DFT results

Formula, System, Theory, Remark, Net Mo growth per cycle (300 °C) [atoms/nm²], Net Mo growth per cycle (400 °C) [atoms/nm²]
"thermal ALD of Mo on Mo(110) from Mo(PF3)6, then CH3CH(CH3)OH", "doses: 10 Pa for 2 s then 100 Pa for 10 s, with 5 s purges", a mean-field microkinetic model on r²SCAN+rVV10//rev-vdW-DF2 (worse than guessing on published processes), "this model missed its lab check; no growth of Mo, with solid MoC favoured; that may be false, as this functional puts deposition too far uphill", 0.00, 0.00